[GGA-PBEsol] magnesium aluminum oxide Mg2AlO4 (#139): calculated E_gap = 0.00 eV
[GAM] intermetallic TiNi5Cu2 (#139), (001) in-plane biaxial strain of -0.8%: mean atomic volume = 11.7 Å³/atom
[DFT-LDA] Ca5Pb4Al (P4/mmm), at 1 GPa: mean atomic volume = 26.1 Å³/atom
[MACE-MPA-0 (machine-learned potential)] Pd5Mg (P-62m): E_form = -0.33 eV atom⁻¹
[rev-vdW-DF2] Ti3S5Te (#157): stiffness matrix element C33 = 34.93 GPa, stiffness matrix element C44 = 13.71 GPa, Poisson's ratio (Hill) = 0.199
[PET-OMAD-S+D3(BJ) (machine-learned potential)] CIn4Cl6O (#160), P = 1 GPa: mean atomic volume = 23.9 Å³/atom
[r2SCAN meta-GGA] intermetallic Ta4V5 (#164), at the lattice parameters of Ta4Nb5 (remark: doubtful): bulk modulus K = 79 GPa
[WC] AgSc2CSn (#123): mean atomic volume = 17.5 Å³/atom
[rSCAN] silver chromium thiophosphate (AgCrP2S6) (#13) (remark: not the ground state): net spin moment = 0.30 μB per atom
[r2SCAN meta-GGA] Al4SiO8 (#12), (001) in-plane biaxial strain of -2.4%: mean atomic volume = 9.2 Å³/atom
[r2SCAN meta-GGA] Ag8Li (P-3m1), -2.25% uniaxial strain along [0001], other dimensions held: electronic density of states near the Fermi level (within about 0.2 eV) = 0.261 states/eV per atom, strain-induced change in total energy = 4.501 meV atom⁻¹, uniaxial stress (tension positive) = -3.606 GPa
[SevenNet-0 (machine-learned potential)] ErAlB2O6 (#148): E_form = -2.97 eV atom⁻¹
[HSE06 hybrid DFT] cesium thallium aluminum chloride Cs2TlAlCl6 (#225), (111) in-plane biaxial strain of +0.75%: unit-cell edge length a = 10.87 angstrom, density = 3.673 g/cm3, mean nearest-neighbor separation = 2.707 angstrom, distance from chlorine to the closest atom in its first coordination shell = 2.337 angstrom, maximum first-shell Cl–neighbour separation r_max = 2.337 angstrom, strain perpendicular to the (111) plane = -0.857 %
[HSE12] intermetallic ZnRh7 (#225): longitudinal sound velocity vl (polycrystalline) = 6.150 km s⁻¹, polycrystalline transverse sound velocity = 3.413 km s⁻¹, θD from elastic constants = 476.4 K
[SevenNet-0 (machine-learned potential)] Sc2GeTe4 (#227): mean atomic volume = 32.8 Å³/atom
[GGA-PBEsol] strontium iridium silicide SrIr2Si2 (#139), +3% axial strain in the [100] direction: electronic density of states near the Fermi level (within about 0.2 eV) = 0.277 states/eV per atom, strain-induced change in total energy = 11.12 meV atom⁻¹, uniaxial stress (tension positive) = 6.821 GPa